Calculated properties

## tetragonal AlCaPdSi2 in I-4m2, (100) surface plane, 8.1 Å film
DFT-PBEsol results
vacuum work function: 4.06 eV

## MoNiCu in P-6m2, (11-20) surface, 8.2 Å film
DFT (r2SCAN) results
vacuum work function: 4.93 eV

## tetragonal Ni2ScZr2 in P4/mbm, (100) surface plane, 3.6 Å film
DFT-PBEsol results
vacuum work function: 3.48 eV

## Rh8W, (110)-oriented film, about 11 Å thick ({100} on the underlying cubic axes), with Co for the outermost Rh
hybrid DFT (HSE06) results
remark: doubtful: the result may owe much to the strain of another method's geometry
vacuum work function: 3.69 eV

## tetragonal CuMnZr2 in P4/mmm, (110) surface plane, 9.0 Å film
hybrid DFT (HSE06) results
vacuum work function: 3.97 eV

## tetragonal CrW in P4/nmm, (001) surface plane, 12.0 Å film
MS-PBEl results
vacuum work function: 4.20 eV

## Sc4Ni2ZnGa in R-3m, (10-10) surface, 3.9 Å film
hybrid DFT (HSE06) results
vacuum work function: 3.31 eV

## tetragonal InPt2Sc3 in P4/mmm, (101) surface plane, 6.3 Å film
DFT (r2SCAN) results
vacuum work function: 3.87 eV